Calculated properties

Calculations on a single Ni adatom at an A step (with a square microfacet) of Mg(0001) with r2SCAN+rVV10 (remark: the adatom is metastable, as it's lower once it enters or rearranges the surface) yield a d<sub>NN</sub>(Mg) at the step foot of 2.42 Å and a magnitude of the Hirshfeld spin moment at the step's foot of 0.00 Bohr magnetons.